reaction Mo((CH3)3CN)2(NH)* → Mo((CH3)3CN)(NH)* + (CH3)3CN* on Mo/N-terminated β-Mo2N(001) / harmonic transition-state theory on rev-vdW-DF2 (remark: this method missed its lab check on barriers; the program warned about an electronic state) / decadic logarithm of the forward rate coefficient in s⁻¹ at 200 °C 1.1 / decadic logarithm of the forward rate coefficient in s⁻¹ at 300 °C 3.1 / decadic logarithm of the forward rate coefficient in s⁻¹ at 400 °C 4.5 / log10 of the reverse reaction rate per site in s⁻¹ at unit coverages and 300 °C 1.5
bare Cu(111) surface, reaction [C5HF6O2]* + Ru(EtCp)2 → EtCp* + [C5HF6O2]Ru(EtCp)* (Ru(EtCp)2 = bis(ethylcyclopentadienyl)ruthenium) at a full inhibitor layer of hexafluoroacetylacetone (enol) (bound by Hhfac → C5HO2F6* + ½ H2; 2.7 per nm²), 1.48 nm² supercell, gas pressure 10 Pa / transition-state theory on rev-vdW-DF2//r2SCAN+rVV10 (remark: not checked against measurements; from a constrained structure, not a true saddle; the final products' energy is unknown; with estimated vibrations) / log10 of the net turnover frequency in s⁻¹ at 150 °C, neglecting competing reactions -40.9 / log10 of the net turnover frequency in s⁻¹ at 250 °C, neglecting competing reactions -33.2 / log10 of the net turnover frequency in s⁻¹ at 350 °C, neglecting competing reactions -27.9